Simulation summary

r2SCAN+rVV10 run on lead disulfide [I4/mcm] finished: area fraction of {001} facets in the Wulff shape = 1.5 %